Calculated properties

rhombohedral Ni7Ti9O24 (space group R3) (face: (0 0 1)) was studied in the study of a magnetic slab (r2SCAN), where its calculated surface band gap in one spin channel of a magnetic metal equals 2.13 eV.